First-principles data

r2SCAN run on Ba1 I6 K2 Sn1 in R3 finished: calculated band gap = 3.22 eV
HSE12 run on LiIn2BiS2 in I-4m2 finished: calculated band gap = 0.00 eV
mBEEF run on Cl1 I5 Rb2 Zr1 in I4mm finished: calculated band gap = 2.17 eV
rMS-RPBEl run on Al1 Cu1 V2 in P4/mmm finished: calculated band gap = 0.00 eV
SCAN run on Bi1 Ca2 Na2 Sb1 in P4mm finished: calculated band gap = 1.15 eV
HSEsol+SOC run on LaIrSb in P63/mmc finished: calculated band gap = 0.00 eV
LDA run on Al3P2Sb in I-4m2, +2% uniaxial strain along [001] finished: calculated band gap = 0.80 eV
mBJ run on ordered Na0.5Li1.5O in Pn-3m finished: calculated band gap = 6.17 eV
LDA run on Al1 P1 S4 in I-4 finished: calculated band gap = 2.22 eV
HSE06 run on Bi1 La1 Na2 S2 Te2 in P2/m finished: calculated band gap = 2.17 eV
vdW-DF2 run on Ga1 Ru1 Y1 in P-6m2 finished: calculated band gap = 0.00 eV
HSE06 run on NaLiCuPS4 in I-4 finished: calculated band gap = 3.29 eV